Calculated properties

Crystal & Case & Functional & Remark & TS Ru···N distance (bond cleavage) [Å] & Modulus of the imaginary harmonic frequency of the transition structure on a rigid slab [cm-1] & net charge on the adsorbate at the saddle point (Bader partitioning) [e] & E$_{ZPE}$(TS) − E$_{ZPE}$(IS) [eV] \\
\hline
reaction Ru(Me-amd)2(CO)2* → Ru(Me-amd)(CO)2* + Me-amd* on Ru(0001) precovered with 3.8 NH per nm² & 1.59 nm² cell, Me-amd: N,N'-dimethylacetamidinate & rev-vdW-DF2 & the barrier may be far too high, as the path may not begin at the reactant's lowest pose; DFT didn't follow the whole path & 2.82 & 87 & -0.95 & -0.03 \\